Calculated properties

Q: What does one-shot HSE06 on r2SCAN+rVV10 orbitals and geometries give for an isolated slab with 6 metal-atom layers built from bulk antipolar Pbca HfO2 in the (001) orientation (indexed on a 10.0 × 5.2 × 5.0 Å cell, bare, doped with 2 La for Hf and 1 O vacancy per 52 Å² cell, dopants in the middle layers) (remark: not checked against measurements)?
A: The La dissolution energy from hexagonal-phase La2O3, with monoclinic HfO2 as by-product is 0.575 eV per La.

Q: What does one-shot HSE06 on r2SCAN+rVV10 orbitals and geometries give for a substrate-free ZrO2 film with a thickness of 6 cation layers, cut parallel to the (001) plane of the polar Pca21 crystal (polar axis c, 1×2 cell, with 2 × (OH⁻ added on the positive face and H⁺ added on the negative face), doped with 1 La for Zr and 1 interstitial H per 53 Å² cell, dopants in the outermost cation layer at the polarization's negative face) (remark: not checked against measurements)?
A: The solution energy E_sol referenced to h-La2O3, H2O and m-ZrO2 is -1.978 eV per La.

Task: estimate the r2SCAN+rVV10 result for a free-standing (-111) film of 6 cation layers cut from monoclinic (P21/c) Hf0.5Zr0.5O2 (Hf and Zr in alternate planes, with 2 H2O taken up on each face, doped with 1 La for Hf and 1 interstitial H per 44 Å² cell, dopants in the middle layers) (remark: not checked against measurements).
Answer: solution energy E_sol referenced to h-La2O3, H2O and m-HfO2 0.775 eV per La